r2SCAN+U gives Ra3Y2Cu2PtO10 (C2/m) a magnetic moment of 0.00 μ_B/atom.